{"formula": "CaCoOSe", "sg": "P6_3mc, no. 186", "xc": "r²SCAN+rVV10", "largest atomic magnetic moment [Bohr magnetons]": 2.13, "volume magnetization μ_0M [T]": 0.00, "E(lowest non-FM order) − E(FM) [meV per magnetic atom]": -55}
{"formula": "Zr2Be17(01-12) slab", "sg": "R-3m, no. 166", "xc": "r²SCAN+rVV10", "surface energy per unit area [J/m^2]": 2.99}
{"formula": "Lu2V2O7", "sg": "C2/m", "case": "(001) surface, slab: large", "xc": "the study of adsorption in HSE06 (starting from r²SCAN's structures)", "HSE06 adsorption energy of OH [eV]": -1.37}
{"formula": "In31SbN32", "sg": "Pm-3m, no. 221", "xc": "r²SCANh", "ρ [g/cc]": 8.51, "ΔE vs. competing phases [meV per atom]": 215}